{"compound": "hexagonal Ta₅CN₄", "space_group": "P-6m2", "method": "HSE", "density of states within about 0.4 eV of the Fermi energy [states/eV per atom]": 0.234}
{"compound": "orthorhombic Zr₄RuRh₃ intermetallic", "space_group": "Amm2", "method": "r²SCAN", "density of states within about 0.4 eV of the Fermi energy [states/eV per atom]": 0.442, "modulus of rigidity (Hill average) [GPa]": 63.37, "Young's modulus E in the Hill approximation [GPa]": 169.9, "Voigt-Reuss-Hill Poisson ratio ν_VRH": 0.340, "longitudinal wave velocity of the polycrystalline aggregate [km/s]": 5.398, "transverse wave speed cT in a polycrystalline solid [km/s]": 2.656}
{"compound": "monoclinic V₃SnO₈ (vanadium tin oxide)", "space_group": "P2", "method": "r2SCAN+D3(BJ)", "density of states within about 0.4 eV of the Fermi energy [states/eV per atom]": 0.253, "spin polarization near the Fermi level [%]": 99.76, "largest single-site spin moment (m_max) [Bohr magnetons]": 0.993}
{"compound": "Sc6GeS5", "space_group": "C2/m", "system": "B substituting for S (site 3 of 3), 1 in 20", "method": "HSE", "density of states within about 0.4 eV of the Fermi energy [states/eV per atom]": 0.312}
{"compound": "Sc2Ag3", "space_group": "I4/mmm", "system": "Cd substituting for Ag (next to 9 Ag and 5 Sc), 1 in 15", "method": "optB88-vdW", "density of states within about 0.4 eV of the Fermi energy [states/eV per atom]": 0.753}
{"compound": "orthorhombic Sc₄IrAl₃ intermetallic", "space_group": "Pmmm", "method": "r2SCAN-L", "density of states within about 0.4 eV of the Fermi energy [states/eV per atom]": 0.423}
{"compound": "Fe5CoNi4", "space_group": "P4/mmm", "system": "Li substituting for Ni (site 2 of 2), 12.5% Li", "method": "r²SCAN", "density of states within about 0.4 eV of the Fermi energy [states/eV per atom]": 0.659, "spin polarization near the Fermi level [%]": -60.52, "cell spin magnetic moment [Bohr magnetons]": 35.74, "largest single-site spin moment (m_max) [Bohr magnetons]": 2.863}
{"compound": "tetragonal Ca₃Mg₄La intermetallic", "space_group": "P4/mmm", "method": "SCAN", "density of states within about 0.4 eV of the Fermi energy [states/eV per atom]": 0.901}
{"compound": "tetragonal ScMn₂Al₄ intermetallic", "space_group": "I4/mmm", "method": "HSE", "density of states within about 0.4 eV of the Fermi energy [states/eV per atom]": 0.347, "spin polarization near the Fermi level [%]": -30.84, "largest single-site spin moment (m_max) [Bohr magnetons]": 3.523}
{"compound": "1T-NbS2", "space_group": "P-3m1", "system": "Pd substituting for Nb, 1 in 9", "method": "GFN1-xTB (tight binding)", "remark": "doubtful: it relaxed to a cell whose proportions differ from the given one's by over 8%", "density of states within about 0.4 eV of the Fermi energy [states/eV per atom]": 0.882}
{"compound": "AuCu5Ga2", "space_group": "I4/mmm", "method": "HSEsol", "density of states within about 0.4 eV of the Fermi energy [states/eV per atom]": 0.240}
{"compound": "AuCuInSn3", "space_group": "P3m1", "system": "neutral Au vacancy (next to 1 Au, 1 Cu and 6 Sn), 36-atom cell", "method": "HSE", "density of states within about 0.4 eV of the Fermi energy [states/eV per atom]": 0.339}